Formula	Case	Method	Remark	Result
a-InGaZnO$_{4}$ (cooling rate 270 K/ps)	Ga atom (bonded to 4 O; 3.20 Å from the defect) at interstitial H (charge -1; as H on metal; nearest metals Zn at 1.7 Å, In at 1.9 Å, Zn at 2.6 Å, Ga at 2.8 Å and Ga at 3.0 Å)	LAK on r²SCAN geometries	such values missed their lab check; a learned potential made the glass; usually not the lowest form at this charge	quadrupole interaction constant C_Q of the ⁷¹Ga nucleus 7.0 MHz
amorphous SiO$_{2}$ with 4.1 OH groups/nm²	Cl atom (in Cl4Si2; bonded to Si; one of 4 alike) of the adsorbed product of the step O-H* + O-Si(SiCl3)Cl2* → (O)2Si(SiCl3)Cl* + HCl (earlier: Si2Cl6 binds at O-H and loses Cl as HCl; SiCl3 = trichlorosilyl), at a coverage of 0.69/nm²	HSE06 ΔSCF on r²SCAN+rVV10 geometries	its lab check passed, but had no case like this; one small patch, and a learned potential made the glass; the surface is metastable, as it has a lower form; the product may have lower forms	Cl 2p3/2 XPS binding energy referred to the vacuum level of the surface before adsorption and calibrated to a single measured peak 205.75 eV